Calculated properties

| Crystal | Space group | System | Functional | Remark | Result | experiment |
|---|---|---|---|---|---|---|
| Cs4MgAsP | R3m | - | r2SCAN meta-GGA | - | effective mass of electrons 0.27 m₀ | - |
| ordered In0.2Al0.8P0.8As0.2 | Imm2 | neutral phosphorus vacancy (V_{P}) (site 2 of 4), calculated in a cell of 30 atoms | r2SCAN meta-GGA | - | mean outward relaxation of the nearest neighbours around the defect -0.188 Å; maximum change in position of a host atom 0.277 Å | - |
| Ti3Pd2PtIn3 | P-62m | - | HSE06 hybrid DFT | - | bulk modulus B_0 132 GPa | - |
| Cu2SiTe4 | I-42m | neutral copper vacancy (V_{Cu}), pure-element reservoirs, 35-atom supercell | GGA-PBEsol | - | formation energy 0.67 eV | - |
| LiBa2CuP2 | P-6m2 | (11-20) facet, film 4.3 angstroms in thickness | DFT-LDA | - | CBM depth below vacuum 1.97 eV | - |
| BaAg2BiP | P4/nmm | Au substituting for Ag (4-fold site), 1 in 16 | mBEEF | doubtful: it includes the strain energy of another functional's geometry | ΔE_sub 0.03 eV | - |
| ScSb | P6_3/mmc | neutral scandium on the antimony site (Sc_{Sb}) (site 2 of 2), calculated in a cell of 32 atoms | r2SCAN meta-GGA | - | density of states N(E) averaged over approximately E_F ± 0.4 eV 0.442 states/eV per atom | - |
| Zr2SeS3 | Pm | - | HSE06+D3(BJ) | - | calculated VBM–CBM gap 1.43 eV | - |
| LaIr2SnSb | P4/nmm | (100) facet, film 6.6 angstroms in thickness | rev-vdW-DF2 | doubtful: it includes the strain energy of another functional's geometry | surface formation energy 1.20 J/m² | - |
| SrAg2GeS4 | Pmn21 | (010) surface, 13.0 Å film | HSE06 hybrid DFT | - | avg. NN distance r_NN 2.374 Å; slab thickness between the outermost nuclei 11.16 Å; shortest nearest-neighbor distance 2.196 Å | - |
| Sc2SbSe | C2/m | - | PET-MAD-S 1.6 (machine-learned potential) | - | Voigt–Reuss–Hill shear modulus 41.49 GPa; Hill Young's modulus E_H 103.4 GPa; Voigt-Reuss-Hill Poisson ratio ν_VRH 0.246; longitudinal sound speed in the polycrystalline material 4.831 km/s; transverse wave speed c_T in a polycrystalline solid 2.805 km/s; θ_D^el 326.4 K | - |
| FrNa2SbS4 | I-42m | (100) facet, film 7.3 angstroms in thickness | PET-MAD-S 1.6 (machine-learned potential) | - | surface formation energy 0.26 J/m² | - |
| ordered Ba0.75Ca0.25Te | Cmmm | antimony dopant on a tellurium site (Sb_{Te}) (next to 5 Ba and 1 Ca), 1-in-16 replacement | DD-r²SCANH | - | calculated occupied-unoccupied gap 1.145 eV; total magnetic moment per cell 1 Bohr magnetons; maximum spin magnetic moment on a single atom 0.568 Bohr magnetons | - |
| Ca3Cu7Ga2 | C2/m | - | r2SCAN meta-GGA | - | density of states N(E) averaged over approximately E_F ± 0.4 eV 0.444 states/eV per atom | - |
| Co3Cu4 | R3m | - | MACE-MPA-0 (machine-learned potential) | without LO-TO splitting | maximum zone-center phonon frequency (no LO-TO splitting) 242 cm^-1 | - |
| sphalerite (ZnS) | - | - | r2SCAN meta-GGA | - | calculated width of the largest electronic gap close to E_F 2.724 eV; calculated occupied-unoccupied gap 2.724 eV | band gap 3.7 eV (zincblende, 300 K) |
| HfNbCSn | P-3m1 | (11-20) surface, 6.5 Å film | HSE06 hybrid DFT | - | WF 3.70 eV | - |
| Zr4IrPt7Ag4 | Immm | middle pair | HSE06 hybrid DFT | - | density of states N(E) averaged over approximately E_F ± 0.4 eV 0.309 states/eV per atom | - |
| KAuO2 | Cmcm | (100) facet, film 6.5 angstroms in thickness | r²SCAN+D4 | - | ionisation energy 3.95 eV | - |
| fergusonite LuNbO4 | C2/c | - | r2SCAN meta-GGA | doubtful: it includes the strain energy of another functional's geometry | ΔH_f -3.48 eV/atom | - |
| BaAg2VS4 | I222 | - | EV93 | - | density of states N(E) averaged over approximately E_F ± 0.2 eV 0.419 states/eV per atom; degree of spin polarisation around E_F 96.64 %; maximum spin magnetic moment on a single atom 1.061 Bohr magnetons | - |
| Fe3Co | P4/nmm | (100) surface, 4.2 Å film | SevenNet-l3i5 (machine-learned potential) | - | surface formation energy 2.58 J/m² | - |
| w-BN | P63mc | Cl substituting for N, 1 in 36 | GGA-PBEsol | doubtful | total magnetic moment per cell 0.121 Bohr magnetons; maximum spin magnetic moment on a single atom 0.012 Bohr magnetons | - |
| Fe13Ge3 | Pm-3m | - | PBEsol+DMFT | - | maximum long-time d-shell magnetic moment in the paramagnetic phase 2.423 Bohr magnetons; highest instantaneous on-site magnetic moment of the d electrons 2.652 Bohr magnetons | - |
| Mn3Ge | I4/mmm | neutral manganese on the germanium site (Mn_{Ge}), calculated in a cell of 32 atoms | r2SCAN meta-GGA | - | density of states N(E) averaged over approximately E_F ± 0.4 eV 0.582 states/eV per atom; degree of spin polarisation around E_F -24.92 %; total magnetic moment per cell 8.974 Bohr magnetons; maximum spin magnetic moment on a single atom 3.688 Bohr magnetons | - |
| BaNd2CoO5 | Immm | - | PBEsol+U | - | magnetization M 0.92 μB per atom | - |
| Heusler Ni2CuSb | - | neutral copper on the nickel site (Cu_{Ni}), calculated in a cell of 32 atoms | GGA-PBEsol | - | density of states N(E) averaged over approximately E_F ± 0.4 eV 0.493 states/eV per atom | - |
| HfGeN2O | Cc | - | r2SCAN meta-GGA | doubtful | hole conductivity effective mass (directional harmonic mean) 3.000 m₀ | - |
| TiRu4SiGe2 | Pmmm | - | MACE-MPA-0 (machine-learned potential) | - | ΔH_f -0.52 eV/atom | - |
| stannite Cu2ZnSiTe4 | I-42m | lead dopant on a silicon site (Pb_{Si}), 1-in-5 replacement | vdW-DF3-opt2 | doubtful: it includes the strain energy of another functional's geometry | ΔE_sub 0.17 eV | - |
| Sn2PtSe5S | Cm | - | LAK | doubtful: it includes the strain energy of another functional's geometry | alloy formation enthalpy from the C2/m parent compounds Sn2PtS6 and Sn2PtSe6 16.94 meV atom⁻¹ | - |
| enargite-type Cu3SbS4 | - | arsenic dopant on an antimony site (As_{Sb}), 1-in-4 replacement | r²SCAN+SOC | doubtful: it includes the strain energy of another functional's geometry | ΔE_sub 0.20 eV | - |